First-principles data

compound	symmetry	case	functional	remark	E_f [eV/atom]
orthorhombic TiPdP	#62	-	r2SCAN	doubtful: it includes the strain energy of another functional's geometry	-0.96
orthorhombic YNiGa₂	#63	-	PBEsol	-	-0.71
monoclinic BaPd₈P₂	#12	-	MACE-MPA-0 (machine-learned potential)	-	-0.53
monoclinic InSbSTe₂	#6	isolated sheet, 1 monolayer	rVV10	-	-0.20
orthorhombic Sc₂Mn₂PbSi	#74	-	optB88-vdW	doubtful: it includes the strain energy of another functional's geometry	-0.20
monoclinic TaS₅	#11	-	r2SCAN+D3(BJ)	-	-0.64
tetragonal Ti₄Nb₃C₃N₄	#107	-	vdW-DF	doubtful: it includes the strain energy of another functional's geometry	-1.34
rhombohedral Mo₄C₃	#160	-	HSE06	doubtful: it includes the strain energy of another functional's geometry	0.04
Sb2AsTe2	C2/m	-	r2SCAN+D3(BJ)	-	-0.05
Ca2SiTe3Se	Amm2	-	PBEsol	-	-0.85
monoclinic La₂Co₂Pb₃GeSi₂	#5	-	MACE-MPA-0 (machine-learned potential)	-	-0.28
orthorhombic FeCo₅Al₆	#65	-	r2SCAN-L	doubtful: it includes the strain energy of another functional's geometry	-0.57
orthorhombic ordered AgGaTe₁.₅Se₀.₅	#42	-	PET-MAD-S 1.6 (machine-learned potential)	-	-0.37
monoclinic V₅Mo₂	#12	-	PBEsol	-	-0.09
rhombohedral CuHfNS	#166	-	LDA	doubtful: it includes the strain energy of another functional's geometry	-1.34
tetragonal SrNbNO₂	#108	-	r2SCAN	-	-2.59
InGeS3	P-31m	sheet, 1 layer	r2SCAN+D3(BJ)	-	-0.58
BaCaIrZn6	P3m1	-	HSE06	-	-0.19
monoclinic ordered Cd₀.₂₅Hg₀.₂₅Zn₀.₅Te₀.₇₅Se₀.₂₅	#6	-	PET-MAD-S 1.6 (machine-learned potential)	-	-0.52
monoclinic Mg₂Cd₄SeS₄Te	#8	-	MS0	doubtful: it includes the strain energy of another functional's geometry	-0.86
orthorhombic YSc₂N₃	#59	-	PET-OMAD-S (machine-learned potential)	-	-1.98
monoclinic Pd₂Au₃Sn₂	#12	-	HSE06	doubtful: it includes the strain energy of another functional's geometry	-0.32
HfTi3C2N2	R3m	-	MACE-MPA-0 (machine-learned potential)	-	-1.36
orthorhombic ordered AlP₀.₈Sb₀.₂	#44	-	r2SCAN	-	-0.61
tetragonal TiNb₄Mo₅	#123	-	PET-OMAD-S (machine-learned potential)	-	-0.09
monoclinic ordered Sn₀.₆Ge₀.₄Se₂	#12	-	r2SCAN+D3(BJ)	-	-0.32
orthorhombic Ti₄Fe₂Ir₄Pd₂ZnGa₃	#42	-	HSE06	doubtful: it includes the strain energy of another functional's geometry	-0.73
monoclinic Ta₃Mo	#11	-	PBEsol	-	-0.10
monoclinic ordered Hf₀.₅Ti₀.₅VSe₄	#12	-	r2SCAN+D3(BJ)	-	-1.10
monoclinic ordered Hf₁.₅Ti₀.₅VTa₂C₅	#6	-	HSE06	-	-0.80
tetragonal Ti₆NiAg₃Al₂	#107	-	GAM	doubtful: it includes the strain energy of another functional's geometry	0.00
Mn3WFe2B4	Amm2	-	TM	doubtful: it includes the strain energy of another functional's geometry	-0.46